DFT-HSE06 run on ZnO (zinc(II) oxide), Ga–vacancy defect pair (Ga(Zn)–v(Zn)), charge +1, spin 1, about Cs symmetry, nucleus: Zn with 4 O at 1.94 to 2.00 Å, 2.0 Å from the atom with the most spin, mean of 2 alike, the higher in isotropic coupling's size of 2 such finished: ⁶⁷Zn electric quadrupole coupling e²qQ/h = 17.4 MHz, asymmetry parameter η = 0.26, site spin magnetisation (Voronoi-cell integration) = 0.006 electrons, s contribution to the site's PAW-sphere spin magnetisation = -0.005 electrons, integrated p spin density inside the atomic PAW sphere = -0.006 electrons, atomic d spin population ρ_d (PAW sphere) = 0.017 electrons
scalar-relativistic PBE0 run on isolated He⁰–Zr⁰ atom pair, lowest state found, E(AB) − E(A) − E(B) (remark: not checked against measurements) finished: interaction energy ΔE_int at 2.2 Å = 0.086 eV, interaction energy ΔE_int at 2.4 Å = 0.061 eV
transition-state theory on r2SCAN+rVV10 run on amorphous Al2O3 with 7.2 OH per nm², acetic acid adsorbed, 1.11 nm² cell (remark: not checked against measurements; includes a surface proton's move; one patch of a glass that a learned potential made; the slab has a lower form) finished: E_a(molecular desorption, 250 °C) in the Arrhenius rate law = 1.44 eV, log10(ν_des / s⁻¹) for desorption of the intact molecule at 250 °C = 18.4, decadic logarithm of the molecular desorption rate constant in s⁻¹ at 150 °C = 1.2, decadic logarithm of the molecular desorption rate constant in s⁻¹ at 250 °C = 4.5, decadic logarithm of the molecular desorption rate constant in s⁻¹ at 350 °C = 6.7, decadic logarithm of the molecular desorption rate constant in s⁻¹ at 450 °C = 8.3
scalar-relativistic PBE0 run on isolated Fe⁰–Ru⁰ atom pair, lowest state found, E(AB) − E(A) − E(B) (remark: not checked against measurements) finished: interaction energy ΔE_int at 1.2 Å = 34.28 eV, interaction energy ΔE_int at 1.3 Å = 19.06 eV, interaction energy ΔE_int at 1.4 Å = 10.34 eV, interaction energy ΔE_int at 1.5 Å = 5.557 eV, interaction energy ΔE_int at 1.6 Å = 2.719 eV, interaction energy ΔE_int at 1.8 Å = -0.047 eV
scalar-relativistic r2SCAN run on isolated Li⁰–Tc⁰ atom pair, minimum-energy electronic state among those found finished: highest occupied orbital eigenvalue ε_H at 0.1 Å = -4.49 eV, highest occupied orbital eigenvalue ε_H at 0.125 Å = -4.55 eV, highest occupied orbital eigenvalue ε_H at 0.15 Å = -4.60 eV, highest occupied orbital eigenvalue ε_H at 0.2 Å = -4.68 eV, highest occupied orbital eigenvalue ε_H at 0.25 Å = -4.72 eV, highest occupied orbital eigenvalue ε_H at 0.3 Å = -4.45 eV
LAK on r2SCAN geometries run on a-InGaZnO4 (cooling rate 270 K/ps), Ga atom (bonded to 4 O at 1.80 to 1.89 Å) (the lower in coupling of 2 such), defect-free, melt-quenched sample 5 (remark: such values missed their lab check; a learned potential made the glass) finished: gallium-71 quadrupolar coupling C_Q = 16.0 MHz
r2SCAN+rVV10 run on polar orthorhombic (space group No. 29) Hf0.5Zr0.5O2 with Si on 3.12% of cation sites and uncompensated V_O on 1.56% of the O sublattice, no applied stress, Zr16Hf15SiO63 quasirandom supercell (one configuration), homogeneous reversal via polar-spacer layer interchange (remark: not checked against measurements; the band's highest image may be no saddle) finished: barrier height for polarization switching = 102.4 meV per formula unit
PBEsol ΔSCF on r2SCAN+rVV10 geometries run on α-cristobalite SiO2(101) with 4.9 single silanols per nm², C atom (in C6H21HfN3O4Ta; bonded to 3 H and N; one of 6 alike) of the adsorbed product of the step Ta-O-H* + Hf(NMe2)4 → Ta-O-Hf(NMe2)3* + HNMe2 (earlier: TaCl5 binds at O-H and loses Cl as HCl, then H2O replaces the grafted group's Cl with OH, releasing HCl (four times)), coverage 0.61 per nm² (remark: not checked against measurements; the product may have lower forms) finished: C 1s XPS chemical shift vs. C bonded to 3 H and one N in gaseous tetrakis(dimethylamido)hafnium = -0.44 eV
rev-vdW-DF2 run on N adatom overlayer on Si-terminated WSi2(112) (tetragonal phase), supercell area of 1.24 nm² (remark: not checked against measurements; the surface itself rearranges) finished: E_form per adsorbate (mean, 4.8 nm⁻², N2(g) reference) = -0.95 eV, E_form per adsorbate (mean, 7.2 nm⁻², N2(g) reference) = -0.90 eV, E_form per adsorbate (mean, 9.6 nm⁻², N2(g) reference) = -0.80 eV
rev-vdW-DF2 run on the sublimation Ga2(C8H15N2)2(Et)4(s) → Ga2(C8H15N2)2(Et)4(g) (C8H15N2 has SMILES CCC(C)N=C1CCC[N-]1), molecular crystal, space group P21/c, 2 formula units per primitive cell, hypothetical packing copied from the Al analogue (remark: this method missed its lab check on differences between like compounds) finished: zero-point energy contribution to the sublimation enthalpy = -2.2 kJ/mol
r2SCAN+rVV10 with HSE06 band edges run on 2H-tungsten disulphide (P63/mmc, no. 194), Ga replacing W, dopant-favourable growth limit, (Δμ_Ga, Δμ_W) = (-2.04, -2.74) eV with respect to the elements (remark: not checked against measurements) finished: E_form at the VBM (q = +1) = 4.23 eV, E_form at the VBM (q = -2) = 5.40 eV, E_form at the VBM (q = -3) = 7.00 eV
DFT-r2SCAN run on interstitial H in amorphous In-Ga-Zn oxide (In:Ga:Zn = 1:1:2), charge -1, with H bonded to Zn at 1.64 Å, Zn at 1.68 Å, and 2.53 Å from the nearest O (remark: a learned potential made the glass; this method's wavenumbers just missed their lab check) finished: highest H vibrational frequency in the harmonic approximation = 1719 cm-1, Bader atomic charge of H = -0.45 e
rev-vdW-DF2 run on Ga on In's site in free-standing monolayer InSe finished: thermodynamically stable charge state with the Fermi level at mid-gap = 0.00 e
r2SCAN+rVV10 run on amorphous SiBCN with 8% H (modelled as Si28B24N54C8H10), one CH4 molecule, at one cell's lowest site, centred 2.61 Å from the nearest atom of the undisturbed glass, closest contact H to H 2.04 Å (remark: not checked against measurements; the glass is a bond-switching model; bonds of the glass change; for the intact gas, which may also react with the glass; counted from a lower form of the glass) finished: solution energy E_sol (gas-phase reference, negative = bound) = -0.11 eV, zero-point energy correction to the solution energy = 0.09 eV
TASK run on an O vacancy near the interface of amorphous HfO2 on amorphous InGa3Zn2O8, 6.3 Å into the amorphous InGa3Zn2O8 from interface 2, at a site bonded to 3 Ga + 1 Zn (remark: one site in one model; a metastable level in HSE06; the glass itself may hold the carrier; a nearby site is lower; a lower state of another sort isn't counted; a lower structure may be missing; the same calculation in HSE06 missed its lab check) finished: (+2/+1) charge transition level above the a-InGa3Zn2O8 VBM = 1.89 eV
DFT-r2SCAN run on amorphous GaZnO_x (Ga/Zn = 5/1), H atom (neighbours Ga at 1.68 Å (which has 4 O), Zn at 1.82 Å (4 O); nearest O at 2.50 and 2.60 Å) at an O vacancy holding one H (charge 0; as H on metal; the missing O was bonded to 2 Ga and 1 Zn; nearest metals Ga at 1.9 Å, Ga at 2.0 Å, Zn at 2.3 Å, Ga at 3.2 Å and Ga at 3.3 Å) (remark: not checked against measurements; a learned potential made the glass; it may ionize in a larger cell; this form is never the stable one in HSE06) finished: one-third of the trace of the ¹H hyperfine tensor = 78.9 MHz, ¹H HFCC (smallest-magnitude principal component) = 72.3 MHz, principal hyperfine parameter A_ii of ¹H (second largest in magnitude) = 74.4 MHz, largest-magnitude eigenvalue of the ¹H hyperfine matrix = 90.0 MHz